Simulation summary

r2SCAN gives Zn3Sb2 (trizinc diantimonide) (space group P-421m) a lightness (L*) of 77, an a* coordinate in CIELAB color space of -2, a b* value of -3 and a chroma (C*ab) of 3.

r2SCAN gives Mg3IrSn3 (space group P63/mmc) a lightness (L*) of 84, an a* coordinate in CIELAB color space of 1, a b* value of 4 and a chroma (C*ab) of 4.